## ZnReF₆ (112̄0) surface in R3̄, t_film = 5.2 Å
DFT-PBEsol results
net magnetic moment μ: 0.38 μB/atom

## V₆WO₁₂ (112̄0) surface in R3̄, t_film = 8.9 Å
r2SCAN+rVV10 results
net magnetic moment μ: 0.63 μB/atom

## Co2PdNi2 in R-3m, (10-11) surface, 6.6 Å film
DFT-r2SCAN results
net magnetic moment μ: 1.14 μB/atom

## Fe2Co3Al in P2/m
DFT-r2SCAN results
net magnetic moment μ: 1.67 μB/atom

## LiDySe2 in R-3m
DFT-PBEsol results
net magnetic moment μ: 1.25 μB/atom

## TiAu₂Cu in P4/mmm
DFT-r2SCAN results
net magnetic moment μ: 0.21 μB/atom

## Fe₃InSnPb in Amm2
r2SCAN+rVV10 results
net magnetic moment μ: 1.19 μB/atom

## ErPt in Pnma
WC results
net magnetic moment μ: 1.26 μB/atom